Computed values

HfN in Fm-3m, Os on Hf's site
functional: DFT (r2SCAN)
Bader charge on Os: -0.15 e
local magnetic moment on Os: 0 Bohr magnetons
trace of the relaxation volume tensor: 5.4 Å³
closest Os-N contact: 2.01 Å
closest Os-Hf contact: 2.52 Å

Ta5N6 in P6_3/mcm, Os_Ta, energetically preferred site among the inequivalent ones
functional: DFT (r2SCAN)
Bader charge on Os: 1.09 e
local magnetic moment on Os: 0 Bohr magnetons
trace of the relaxation volume tensor: -0.4 Å³
closest Os-N contact: 2.15 Å
closest Os-Ta contact: 2.78 Å

zirconium(III) nitride (ZrN) in Fm-3m, vacancy-mediated migration of Os, on the N sublattice, in a pair with one N vacancy
functional: DFT (r2SCAN)
Bader atomic charge of osmium in the transition-state configuration: -1.65 e
μ(Os) at the transition state: 0 Bohr magnetons
relaxation volume ΔV_rel at the transition state: 24.4 Å³
shortest Os-N interatomic distance at the saddle point: 2.08 Å
shortest Os-Zr interatomic distance at the saddle point: 2.43 Å